formula, space group, system, theory, remark, result
LiAuH₂(101̄0) slab, R3̄m, 9.1 Å thick film, PET-OMat-S (machine-learned potential), -, surface energy per unit area 0.44 J/m^2
TaN, P-62m, "Zn substituting for Ta (6-fold site), 1 in 18", r2SCAN+SOC, -, substitutional energy 3.87 eV
Ir₃Zn₂Ga(0 1 0) slab, Cmmm, 19.1 Å thick film, GGA-PBEsol, -, surface energy per unit area 2.13 J/m^2
BaCaPb, Pnma, -, HSE, doubtful: it includes the strain energy of another functional's geometry, formation energy from the elements -0.72 eV per atom
Ba3Si2As4, C2/c, "Sb substituting for As (next to 2 Si), 1 in 16", HSE, -, substitutional energy 0.60 eV
Sc₈In₂AlGa, Imm2, -, r2SCAN+SOC, doubtful: it includes the strain energy of another functional's geometry, ΔE_mix vs. P6̄m2 Sc₄InAl and P6̄m2 Sc₄InGa -2.507 meV atom⁻¹
In₅BN₃P₃, P3m1, -, HSE, -, formation energy from the elements 0.07 eV per atom
ZrS₂, R3̄m, -, HSE06+D3, -, me* 0.58 mₑ
TaVSi(0 0 1) slab, Pnma, 7.8 Å thick film, LDA, -, DOS near EF (about ±0.2 eV) 0.714 states/eV per atom
Be₆NiZn(112̄0) slab, R3̄m, 9.2 Å thick film, HSE, doubtful: it includes the strain energy of another functional's geometry, surface energy per unit area 1.81 J/m^2
TiNb₃CN₃, Pm3̄m, "S dopant on a C site (SC), substituted fraction x = 1/4", r²SCAN, -, substitutional energy 1.17 eV
V6IrGe, Pm-3, "Al substituting for Ge, 1 in 4", GGA-PBEsol, -, substitutional energy 0.66 eV